compound	symmetry	case	lab value	functional	E_f [eV atom⁻¹]
RbMgAuS2	Cmme	-	-	r²SCAN	-1.19
K3In4Bi4	Immm	-	-	r2SCAN+rVV10	-0.31
Fe3Al8	C2/c	-	-	r²SCAN	-0.22
NdRhGe2	Cmcm	-	-	r²SCAN	-0.90
TbAuAl2	Cmcm	-	-	r²SCAN	-0.74
KHg(OCN)3	Pnma	-	-	r2SCAN+rVV10	-0.65
Ca3RuO6	P2_1/c	-	-	r2SCAN+U	-2.37
Ti36H	P-3m1	no spin	-	r2SCAN+rVV10	0.00
Zr2TiO6	P4_2/mnm	-	-	r2SCAN+rVV10	-3.59
Ag5Se3	P-1	-	-	r2SCAN+rVV10	-0.06
LuNiP	P63/mmc	-	-	r²SCAN	-1.28
La2(CN2)3	C2/c	-	La2(CN2)3 (phase not stated): formation enthalpy -229 kcal/mol (298 K)	r2SCAN+rVV10	-0.94
Tl2HfSeS2	P2_1/m	-	-	r2SCAN+rVV10	-1.13
Hg8Cd7PtTe8Se8	P1	-	-	r2SCAN+rVV10	-0.33
Fe5Ge	P-3m1	-	-	r²SCAN	-0.05
YIn23Al8P32	P-42m	-	-	r2SCANh	-0.51